CoP4O11 (P21/c) | r2SCAN+U (remark: without LO-TO splitting) | highest-frequency Γ mode without LO–TO splitting: 1346 cm⁻¹
tetragonal lutetium indium oxide Lu<sub>5</sub>In<sub>3</sub>O (I4/mcm, no. 140) | r2SCAN meta-GGA | electrical resistivity along the a axis at room temperature: 61 micro-ohm cm | c-axis resistivity at room temperature: 45 micro-ohm cm
monoclinic praseodymium terbium ytterbium sulfide PrTbYb<sub>2</sub>S<sub>6</sub> (P2<sub>1</sub>/m, no. 11), for T = 600 K | r2SCAN+rVV10 | phonon thermal conductivity along the a axis: 1.7 W/m·K | lattice thermal conductivity along the b axis: 2.8 W/m·K | phonon thermal conductivity parallel to c: 2.0 W/m·K
monoclinic magnesium cadmium oxide Mg<sub>2</sub>CdO<sub>3</sub> (Cc, no. 9) | r2SCAN meta-GGA | mean on-site force constant Φ<sub>ii</sub> of Mg: 210 N/m | mean on-site force constant Φ<sub>ii</sub> of Cd: 158 N/m | mean on-site force constant Φ<sub>ii</sub> of O: 193 N/m
NiCoCrO4 (P4122) | r2SCAN+U | vibrational contribution to the free energy at 50 K: 70 meV per atom | vibrational contribution to the free energy at 100 K: 69 meV per atom | vibrational contribution to the free energy at 200 K: 62 meV per atom | vibrational contribution to the free energy at 298 K: 49 meV per atom | vibrational contribution to the free energy at 600 K: -28 meV per atom | vibrational contribution to the free energy at 1000 K: -185 meV per atom
rhombohedral strontium cadmium platinum oxide Sr<sub>3</sub>CdPtO<sub>6</sub> (R-3c, no. 167) | r2SCAN meta-GGA | formation energy: -2.21 eV/atom
monoclinic manganese aluminum tungsten oxide MnAlW<sub>2</sub>O<sub>8</sub> (Pc, no. 7) | r2SCAN+U and HSE06 | static ε<sub>r</sub>: 18.5
BaZnCr2O8 (R-3) | r2SCAN meta-GGA | clamped-ion dielectric permittivity ε(∞): 3.96 | ε<sub>ion</sub>: 6.18 | refractive index (RI): 1.99 | birefringence: 0.075 | normal-incidence reflectance below the band gap: 0.109 | electronic polarizability: 18.9 Å³ per formula unit
monoclinic Ga2S3 (Cc) | HSE06 hybrid DFT | clamped-ion dielectric permittivity ε(∞): 5.24 | refractive index (RI): 2.29 | birefringence: 0.060 | normal-incidence reflectance below the band gap: 0.153 | electronic polarizability: 15.4 Å³ per formula unit [expt.: size of the birefringence 0.0239 (β, monoclinic, single crystal); Ga2S3 (γ, F-43m): electronic permittivity 5.8 (298 K, infrared reflectivity)]
hexagonal tungsten molybdenum telluride WMo<sub>2</sub>Te<sub>6</sub> (P-6m2, no. 187) | r2SCAN+rVV10 | calculated minimum direct band gap: 1.01 eV | calculated energy gap including spin-orbit interaction: 0.69 eV
tetragonal manganese iridium sulfide Mn<sub>2</sub>IrS<sub>4</sub> (P4<sub>1</sub>22, no. 91) | r2SCAN meta-GGA | √⟨u_c²⟩ of Mn at 298 K: 0.092 angstrom | r.m.s. amplitude of thermal vibration of Mn transverse to the c-axis at T = 298 K: 0.092 angstrom | √⟨u_c²⟩ of Ir at 298 K: 0.068 angstrom | r.m.s. amplitude of thermal vibration of Ir transverse to the c-axis at T = 298 K: 0.070 angstrom | √⟨u_c²⟩ of S at 298 K: 0.086 angstrom | r.m.s. amplitude of thermal vibration of S transverse to the c-axis at T = 298 K: 0.084 angstrom
rhombohedral manganese palladium oxide MnPd<sub>3</sub>O<sub>8</sub> (R-3m, no. 166) | r2SCAN meta-GGA | √⟨u_c²⟩ of Mn at 298 K: 0.057 angstrom | r.m.s. amplitude of thermal vibration of Mn transverse to the c-axis at T = 298 K: 0.068 angstrom | √⟨u_c²⟩ of Pd at 298 K: 0.063 angstrom | r.m.s. amplitude of thermal vibration of Pd transverse to the c-axis at T = 298 K: 0.059 angstrom | √⟨u_c²⟩ of O at 298 K: 0.075 angstrom | r.m.s. amplitude of thermal vibration of O transverse to the c-axis at T = 298 K: 0.075 angstrom
tetragonal PdCuAsO (P4/nmm, no. 129), for T = 300 K | r2SCAN meta-GGA (remark: metallic, and in good metals electrons carry most of the heat; the lattice part leaves out scattering by electrons, so may be too high) | phonon thermal conductivity along the a axis: 6.2 W/m·K | lattice thermal conductivity along the b axis: 6.2 W/m·K | phonon thermal conductivity parallel to c: 1.3 W/m·K
orthorhombic Al<sub>5</sub>As<sub>2</sub>PSe<sub>3</sub> (Pmm2, no. 25), for T = 600 K | r2SCAN meta-GGA | upper cut-off frequency enclosing 50% of the integrated spectral thermal conductivity κ(ω): 54 cm⁻¹ | upper cut-off frequency enclosing 90% of the integrated spectral thermal conductivity κ(ω): 135 cm⁻¹
hexagonal YCuPb intermetallic (P6<sub>3</sub>mc, no. 186), positive charge carriers (holes) | r2SCAN+SOC (remark: The undoped crystal's own electrons and holes change the coefficient by 10 μV/K or more up to 10²⁰ per cm³ at 300 K, up to 10²⁰ at 600 K and up to 10²¹ at 900 K, and the second set's often at heavier doping and lower temperature too. Those values, of which some even have their sign reversed, hang on the overlap, and on giving electrons and holes the same relaxation time. r2SCAN can close a real gap. HSE06 gives these bands no gap) | thermopower at 900 K for a doping level of 1e+18 cm⁻³: -35 μV/K | thermopower at 900 K for a doping level of 1e+19 cm⁻³: -35 μV/K | thermopower at 900 K for a doping level of 1e+20 cm⁻³: -32 μV/K | thermopower at 900 K for a doping level of 1e+21 cm⁻³: 19 μV/K
orthorhombic Nd<sub>2</sub>SiO<sub>4</sub>Se (Pbcm, no. 57) | HSE06 hybrid DFT | clamped-ion dielectric permittivity ε(∞): 4.66 | refractive index (RI): 2.16 | birefringence: 0.002 | normal-incidence reflectance below the band gap: 0.135 | electronic polarizability: 16.2 Å³ per formula unit